DFT results

EAM (force field) predicts that FeNi (Pm3̄m, #221) (at a pressure of 2.5 GPa) (remark: without LO-TO splitting) has a top zone-centre optical mode of 274 1/cm.
PET-MAD-S 1.6 (machine-learned potential) predicts that B₂NP (R3m, #160) (+1.6% [0001] uniaxial strain) (remark: without LO-TO splitting) has a top zone-centre optical mode of 979 1/cm.